First-principles data

| compound | symmetry | case | method | remark | result | measured |
|---|---|---|---|---|---|---|
| cubic MgZrIrIn | #216 | (001) in-plane biaxial strain of +3% | PET-OMat-S (machine-learned potential) | - | volume 18.6 Å³/atom | - |
| trigonal BaCa2As2 | #164 | - | DFT (PBEsol) | without LO-TO splitting | highest zone-center phonon frequency 205 cm-1 | - |
| rhombohedral BN | - | under 4.5 GPa pressure | HSE06+BSE | - | binding energy of the lowest direct exciton 0.728 eV; energy of the lowest bright exciton 5.330 eV; refractive index at 589 nm with excitons 2.260 | BN (cubic (zincblende), F-43m) at ambient pressure: refractive index 2.117 (at 589 nm, 300 K); BN (hexagonal, P63/mmc) at ambient pressure: exciton binding energy 130 meV |
| monoclinic Ca6Bi3IBr2 | #12 | - | SCAN | - | calculated smallest direct gap 1.072 eV | - |
| monoclinic Rb2AcYS4 | #10 | - | DFT (r2SCAN) | - | formation energy -2.17 eV/atom | - |
| tetragonal RbBrF | #139 | - | N12 | - | volume 27.0 Å³/atom | - |
| monoclinic PtNb2S4Se2 | #12 | - | BEEF-vdW | - | density of states within about 0.2 eV of the Fermi level 0.185 states/eV per atom | - |
| tetragonal Ru2Al3 | #139 | (110) in-plane biaxial strain of -3% | PET-MAD-S 1.6 (machine-learned potential) | - | lowest optical phonon at the zone centre (negative if imaginary) 146.2 cm⁻¹ | - |
| Au4H4SeS3 | Cm | - | r²SCAN+D3(BJ) | - | formation energy -0.13 eV/atom | - |
| rhombohedral Mo2GaC | #160 | - | DFT (PBEsol) | - | resistivity times mean free path, ρλ (mean over directions) 10.74 10⁻¹⁶ Ω m²; resistivity times mean free path, ρλ (in the basal plane) 8.700 10⁻¹⁶ Ω m²; Poisson's ratio (Hill average) 0.262; longitudinal speed of sound in a polycrystal 6.529 km/s; transverse speed of sound in a polycrystal 3.706 km/s; elastic Debye temperature 522.8 K | - |
| trigonal RaMgPH | #156 | - | DFT (PBEsol) | - | lowest optical phonon at the zone centre (negative if imaginary) 124.6 cm⁻¹; mean electronic relative permittivity 7.962; long-wavelength refractive index (mean over directions) 2.822; birefringence (extraordinary less ordinary index) -0.081 | - |
| trigonal Sn3Hg2PbS6 | #162 | - | hybrid DFT (HSE06) | doubtful: the cell and its end members may not have kept one structure | energy of mixing from SnHgS2 and SnPbS2 in the P-3m1 structure 86.16 meV/atom | - |
| monoclinic FrAu2CuSe2 | #12 | - | DFT (PBEsol) | - | volume 30.7 Å³/atom | - |
| orthorhombic BaCaSi | #62 | - | DFT (r2SCAN) | - | volume 33.1 Å³/atom | - |
| Sr5CaAg4Li2 | C2/m | - | DFT (LDA) | - | volume 27.3 Å³/atom | - |
| tetragonal TaPt2 | #139 | - | DFT (LDA) | - | formation energy -0.74 eV/atom | - |